DFT results

rhombohedral Fe2SnBiO6 in R3, #146, Co dopant on a Fe site (CoFe) (3-fold site), 1 in 8; DFT (r2SCAN) (remark: not the ground state); lattice parameter along the a axis 5.427 angstrom; lattice parameter c 14.30 angstrom; mean dopant–neighbour distance over the 3 closest atoms 2.012 angstrom; volumetric strain based on volume per atom -0.510 %
orthorhombic Sc5As2Se2 in Cmce, #64, Lu dopant on a Sc site (LuSc) (next to 4 As and 2 Se), 1 in 20; rev-vdW-DF2 (remark: doubtful: it includes the strain energy of another functional's geometry); substitution energy E_sub 0.47 eV